Ta2NbSe6H3 (Cm)
functional: mBEEF
remark: doubtful: it includes the strain energy of another functional's geometry
formation energy referenced to the R3m phases of TaSe2H and NbSe2H: -0.707 meV/atom